1. Hf₅TiN₅(100) surface (space group C2/m, #12), 9.4 Å thin film: HSEsol work function 3.35 eV
2. IrPt₂, (101̄0)-oriented film, thickness ≈ 12 Å, indexed as {211} in the underlying cubic cell, Pd substituted for the outermost Pt: r²SCAN work function 5.05 eV
3. Ta5Te2, sheet: HSE06 work function 3.76 eV
4. Pt₃Bi₄Te₂(101̄0) surface (space group P31m, #157), 6.1 Å thin film: HISS work function 4.68 eV
5. IrRhCoCu(112̄0) surface (space group P3m1, #156), 5.3 Å thin film: optB88-vdW work function 4.63 eV
6. Ru₄Co, (0001)-oriented film, thickness ≈ 11 Å, indexed as {111} in the underlying cubic cell, Cu substituted for the outermost Ru: HISS (remark: doubtful) work function 4.22 eV
7. PtPdZn₄(100) surface (space group C2/m, #12), 4.1 Å thin film: HSE06 (remark: doubtful) work function 3.37 eV
8. CrRh₃, (100)-oriented film, ca. 8 Å thick, outermost chromium exchanged for gallium: r²SCAN (remark: doubtful) work function 4.78 eV